Computed values

Cs₂O₂Sn in #2 was studied in r2SCAN+rVV10, where its density equals 5.06 g/cc, its E_hull (compound itself excluded from the hull) equals -12 meV per atom and its cohesive energy E_c equals 3.70 eV per atom.
Within r2SCAN+U, Ca₃Mo₂O₇ in #9 is found to have a density of 4.62 g/cc and an E_hull (compound itself excluded from the hull) of 10 meV per atom.
C₄GaTi₆ in #63 was studied in DFT (r2SCAN), where its density equals 5.11 g/cc, its E_hull (compound itself excluded from the hull) equals 16 meV per atom, its cohesive energy E_c equals 6.48 eV per atom and its density of states at the Fermi energy equals 0.41 per eV per atom.
Au₄Ca₂Ga₃ in #64 was studied in DFT (r2SCAN), where its density equals 10.07 g/cc, its E_hull (compound itself excluded from the hull) equals 30 meV per atom, its cohesive energy E_c equals 3.53 eV per atom and its density of states at the Fermi energy equals 0.37 per eV per atom.